Computed values

With HSEsol, we obtain for ZrV3C4 in Pmmm a cell volume per atom of 9.6 Å3/atom.